Q: What does r²SCAN+rVV10 give for a surface O atom (bonded to H and Al, and to Si of the adsorbate; 0.5 Å below the adsorbate-free surface's top heavy atom) beside intact adsorbed SiBr4 on Al2O3 (amorphous, 7.2 surface OH per nm²) (0.90 nm⁻² coverage) (remark: one small patch, and a learned potential made the glass; the surface is metastable, as it has a lower form; at best metastable, as a reacted form is lower)?
A: The interatomic distance between bonded O and H atoms is 0.98 angstrom, the interatomic distance between bonded O and Al atoms is 1.97 angstrom and the substrate–adsorbate bond distance d(O–Si) is 1.71 angstrom.

Task: estimate the r²SCAN + spin-orbit coupling + Boltzmann transport with a constant relaxation time result for BaPt in P63/mmc (r2SCAN structure) (remark: the same calculation in r2SCAN missed its lab check on Hall coefficients for a constant mean free path; a component's sign depends on the scattering that is assumed).
Answer: ordinary Hall coefficient R0 at 295 K in a weak field parallel to a (negative for electron-like carriers) 21.9 ×10⁻¹⁰ m³/C, weak-field ordinary Hall constant at 295 K for a c-axis field (positive if hole-like) 9.46 ×10⁻¹⁰ m³/C and ordinary ⟨RH⟩ (295 K, B → 0, orientation average) 17.7 ×10⁻¹⁰ m³/C

Q: What does r²SCAN give for an O atom (bonded to 3 In; 2.82 Å from the defect) at an O vacancy holding one H (charge +1; as H on metal; the missing O was bonded to 3 In; nearest metals In at 2.3 Å, In at 2.7 Å, In at 2.8 Å, In at 2.8 Å and In at 3.6 Å) in amorphous-phase In2O3 (remark: such values missed their lab check; a learned potential made the glass)?
A: The ¹⁷O C_Q is 5.14 MHz and the η (EFG) is 0.35.

Task: estimate the rev-vdW-DF2//r²SCAN+rVV10 result for the reaction 1/2 H2(g) → H(surface) on initially bare Mo(110), after adsorbing 14.3 H per nm² (0.84 nm² cell) (remark: r2SCAN+rVV10 missed its lab check).
Answer: coverage-averaged reaction energy, 0 → this coverage -0.70 eV and incremental reaction energy, averaged from 10.7 per nm² up to this coverage -0.67 eV

Task: estimate the B3LYP-D4/C-PCM result for the first intermediate in the aqueous cleavage of the Si-N bond of Si(NHSiH3)2F-NHSiH3 (a cluster model of silicon nitride) by HF with H3O⁺ (3 further explicit waters, etchant at 1 mol/L, its parts already together, associative path; at this point: adduct).
Answer: Si-N bond distance (bond to the leaving group) 1.878 angstrom

Q: What does transition-state theory on r²SCAN+rVV10 give for the reaction CHO2* + H2O → HCOOH + OH* at a full inhibitor layer of HCOOH (bound by HCOOH → CHO2* + ½ H2; 7.6 per nm²) on bare Ru(0001) slab (1.57 nm² surface unit cell, gas-phase pressure of 10 Pa) (remark: this method missed its lab check on layers' densities and losses)?
A: The Arrhenius activation energy at 250 °C, relative to the adsorbed state is 1.84 eV, the lg(A/s⁻¹) for the forward reaction of the adsorbed reactant, T = 250 °C is 13.1, the log10(k/s⁻¹) from the adsorbed state at 250 °C is -4.6 and the log10 γ (γ = reaction probability per collision) at 250 °C is -12.5.

Task: estimate the r²SCAN+rVV10 result for the reaction H* + H* → H2(g) (recombinative desorption) at neighbouring atoms of two dimers in one row (Si-H and Si-H) on H-covered Si(001)-2×1 doped with a single Sn atom at the first atom's dimer-partner site (in-plane supercell area 2.36 nm²).
Answer: R(H-H) in the transition-state geometry, new bond 0.81 angstrom, transition-state interatomic distance of the Si–H bond broken in the reaction, smaller of two values 2.26 angstrom, TS bond length of the longer of the two Si–H bonds that are cleaved 2.26 angstrom and lower bound on the imaginary mode frequency at the first-order saddle point 335 cm⁻¹

Q: What does LAK ΔSCF on r²SCAN geometries give for amorphous In-Zn oxide (In:Zn = 1:2) (defect-free, quenched sample 2) (remark: such values missed their lab check; a learned potential made the glass)?
A: The change in the mean O 1s − In 3d binding energy difference relative to crystalline In2O3 is 0.02 eV and the change in the mean O 1s − Zn 2p binding energy difference relative to crystalline ZnO is -0.50 eV.

Task: estimate the HSE06 result for V_N–Ti_Si in β-trisilicon tetranitride (charge -2, spin 1/2, on the N site with 3 Si at a mean 1.74 Å, about Cs symmetry, nucleus: N with 2 Si at 1.67 Å and 1 Ti at 2.01 Å, 2.01 Å from the atom with the most spin, mean of 2 alike).
Answer: isotropic part of the nitrogen-14 hyperfine tensor -2.95 MHz, ¹⁴N anisotropic hyperfine constant b (A∥ = a + 2b) -0.36 MHz, ¹⁴N nuclear quadrupole coupling constant 1.33 MHz, quadrupole asymmetry parameter 0.80, spin density integrated over the atom's Voronoi cell 0.008 electrons and site-projected net spin of s character (PAW sphere) -0.001 electrons

Task: estimate the optB88-vdW//rev-vdW-DF2 result for the reaction Rh(hfac)(CO)* → Rh(CO)* + hfac* on Rh(111) (hfac: hexafluoroacetylacetonate) (remark: this method puts whole depositions too far uphill).
Answer: energy change of the surface reaction, each species adsorbed on its own 0.28 eV

Q: What does r²SCAN give for an O atom (bonded to 3 In and 1 Ga; 3.46 Å from the defect) at an O vacancy holding two H (charge +2; as one H on metal and a hydroxyl; the missing O was bonded to 3 In; nearest metals In at 1.8 Å, In at 2.5 Å, In at 2.7 Å, Zn at 3.3 Å and In at 3.5 Å) in amorphous In-Ga-Zn oxide (In:Ga:Zn = 3:1:1) (remark: not checked against measurements; a learned potential made the glass; without the cell's charged background, about 0.2 eV higher per unit of positive charge; with the core hole its sign may differ)?
A: The O 1s binding energy shift in the initial-state approximation, relative to the O mean in the pristine film is -0.08 eV and the initial-state ΔBE(O 1s) vs. the same atom without the defect is 0.04 eV.

Q: What does r²SCAN give for the 12 O atoms (those within 4 Å of the defect) at an O vacancy (charge 0; the missing O was bonded to 4 Ga; nearest metals Ga at 1.5 Å, Ga at 1.8 Å, Ga at 2.3 Å, Ga at 2.3 Å and Ga at 3.4 Å) in amorphous Ga2O3 (remark: not checked against measurements; a learned potential made the glass)?
A: The average initial-state O 1s core-level binding energy shift relative to the same atoms in the defect-free structure is 0.02 eV.